Q: What does r2SCAN give for MnCoP2 (space group Pmn21, #31)?
A: The volume is 12 Å³/atom.

Task: estimate the r²SCAN+U result for Co2Au2O5 (space group C2/m, #12).
Answer: energy of formation -0.7 eV/atom

Task: estimate the r2SCAN result for Cd6BeNiCr16S32 (space group Cm, #8).
Answer: volume 19 Å³/atom

Q: What does r2SCAN give for calcium phosphide (space group P-3m1, #164)?
A: The net moment is 0.0 μB/atom.